Simulation summary

ligand redistribution PtF6(g) + Si2H6(g) → PtHF5(g) + SiH3SiH2F(g) by ωB97X-D3(BJ) (remark: a species has a lower, rearranged form) → molar reaction entropy Δ_rS at T = 298 K and p = 1 bar 56.9 J/(mol K), zero-point energy correction to the reaction enthalpy 0.3 kJ/mol
gas-phase abstraction Ru(EtCp)2 + OH → Ru(cyclo[C(CHCH3)CHCHCHCH])(EtCp) + H2O by ωB97X-D3(BJ) → molar reaction entropy Δ_rS at T = 298 K and p = 1 bar 23.7 J/(mol K), zero-point energy correction to the reaction enthalpy -4.7 kJ/mol
ligand redistribution Nb(CH3)3Cl2(g) + AlH3(g) → NbH(CH3)2Cl2(g) + AlH2(CH3)(g) by ωB97X-D3(BJ) → molar reaction entropy Δ_rS at T = 298 K and p = 1 bar 32.4 J/(mol K), zero-point energy correction to the reaction enthalpy 3.3 kJ/mol
the gas-phase ligand exchange MoO2F2 + SiH2Cl2 → MoO2ClF + SiH2ClF by ωB97X-D3(BJ) → molar reaction entropy Δ_rS at T = 298 K and p = 1 bar 11.0 J/(mol K), zero-point energy correction to the reaction enthalpy 0.8 kJ/mol
the gas-phase protolysis Ir(C2H4)2Cp + N2H4 → Ir(NH2NH)(C2H4)2 + CpH by ωB97X-D3(BJ) → molar reaction entropy Δ_rS at T = 298 K and p = 1 bar 7.9 J/(mol K), zero-point energy correction to the reaction enthalpy -3.7 kJ/mol
addition reaction MoO2I2 + Si2H6 → Mo(SiH3O)2I2 in the gas phase by ωB97X-D3(BJ) → molar reaction entropy Δ_rS at T = 298 K and p = 1 bar -140.1 J/(mol K), zero-point energy correction to the reaction enthalpy 9.6 kJ/mol
addition reaction WO2Cl2 + H2 → WH(O)(OH)Cl2 in the gas phase by ωB97X-D3(BJ) → molar reaction entropy Δ_rS at T = 298 K and p = 1 bar -102.5 J/(mol K), zero-point energy correction to the reaction enthalpy 21.6 kJ/mol
ligand redistribution NbCl5(g) + AlI3(g) → NbCl4I(g) + AlClI2(g) by ωB97X-D3(BJ) → molar reaction entropy Δ_rS at T = 298 K and p = 1 bar 19.9 J/(mol K), zero-point energy correction to the reaction enthalpy -0.2 kJ/mol